We ran MACE-MPA-0 (machine-learned potential) on Sr2GeO2Te2 [C2/m] (remark: without LO-TO splitting) and found that its top zone-centre optical mode is 538 cm-1. When CdZnTe2 [R3m] (-1% biaxial strain in the (0001) plane) is calculated with GGA-PBEsol, the calculated Eg^dir is 0.740 eV. When Nb6MoPd [No. 139] (-1% (110) biaxial strain) is calculated with r²SCAN, the volume is 17.1 Å3/atom. When RbZnInCl6 [P312] is calculated with r²SCAN, the E_f is -1.60 eV per atom. We ran RPA@PBEsol on HfMnPt2 [No. 123] (remark: doubtful: it includes the strain energy of another functional's geometry) and found that its E_f is -0.85 eV per atom. When NbCo6Mo [No. 123] is calculated with SevenNet-l3i5 (machine-learned potential) (remark: without LO-TO splitting), the top zone-centre optical mode is 243 cm-1. When MnBSbO [No. 26] (in the unit cell of MnBAsO) is calculated with r²SCAN, the density of states N(E) averaged over approximately EF ± 0.4 eV is 0.202 states/eV per atom and the largest local spin magnetic moment μ_spin is 3.633 Bohr magnetons. When Ca4Zr3O10 [No. 139] is calculated with HSE06, the E_f is -3.26 eV per atom. We ran SCAN on RuO2 (ruthenia) [No. 136] (+1% (110) biaxial strain) and found that its density of states N(E) averaged over approximately EF ± 0.2 eV is 0.488 states/eV per atom. We ran RS-DDH on CaBi2ZrO6 [R3] (at 8 GPa) and found that its calculated VBM–CBM gap is 4.43 eV. When Ti2Br5Cl [Amm2] is calculated with r2SCAN+D3(BJ), the volume is 27.5 Å3/atom. When Ca5Cd [C2/m] is calculated with r²SCAN, the ΘD (elastic) is 174.4 K. When MnCrIr2 [P2/m] is calculated with PET-OMat-S (machine-learned potential), the Voigt–Reuss–Hill shear modulus is 142.8 GPa, the E_Hill is 361.3 GPa, the Poisson's ratio (Voigt–Reuss–Hill average) is 0.265, the longitudinal sound velocity vl (polycrystalline) is 5.321 km s⁻¹, the transverse elastic wave velocity in the polycrystal is 3.008 km s⁻¹ and the ΘD (elastic) is 424.4 K. We ran r²SCAN on Ag4Fe2Sn2Se7S [No. 6] and found that its min. S–1NN distance is 2.320 Å and its maximum first-shell S–neighbour separation r_max is 2.540 Å. When C22H14N2 [No. 14] (P = 4 GPa) is calculated with optB86b-vdW, the hole conductivity effective mass (directional harmonic mean) is 1.715 m_0. When InTe2 [No. 12] is calculated with WC, the E_f is -0.19 eV per atom.